{"formula": "silicon (100) surface (2×1) whose dimers each carry one hydrogen atom and one OH group, with all the groups on the same side of the row", "case": "surface Si atom (bonded to H and 2 Si, and to Sn of the adsorbate; 1.6 Å below the adsorbate-free surface's top heavy atom) beside reacted SnCl4 (split into Cl3Sn (on Si) and Cl (on Si)), adsorption density 0.85 nm⁻²", "xc": "r2SCAN on r2SCAN+rVV10 geometries", "remark": "the surface is metastable, as it has a lower form; other products may be lower", "Bader atomic charge q(Si) in the electronic ground state [e]": 0.58, "Bader charge on Si in the core-hole state, including the charge of the hole [e]": -0.47}
{"formula": "4H-silicon carbide", "case": "boron-chlorine pair (B_C–Cl_C), 4H polytype, charge -2, on the C site with 4 Si at 1.88 to 1.90 Å and the C site with 4 Si at 1.89 Å, atom: Si with 2 C at 1.84 Å, 1 B at 1.86 Å and 1 Cl at 2.23 Å, 1.9 Å from the defect", "xc": "r2SCAN", "ground-state q_Bader(Si) [e]": 2.50}
{"formula": "clean Si-Co-Si trilayer-terminated CoSi2(111)", "case": "surface Si atom (bonded to 3 Co and 2 Si, and to Cl of the adsorbate; level with the adsorbate-free surface's top heavy atom) beside intact adsorbed MoOCl4, adsorption density 0.91 nm⁻²", "xc": "r2SCAN on r2SCAN+rVV10 geometries", "remark": "partly dissociated, with a bond stretched by over 18%; at best metastable, as a reacted form is lower", "Bader atomic charge q(Si) in the electronic ground state [e]": 0.86, "Bader charge on Si in the core-hole state, including the charge of the hole [e]": -0.04}
{"formula": "quartz (silica)", "sg": "P3_221", "case": "gallium-copper pair (Ga_Si–Cu_i), q = 0", "xc": "r2SCAN", "QTAIM charge of a single Si atom 4.1 Å away from the defect centre [e]": 3.25}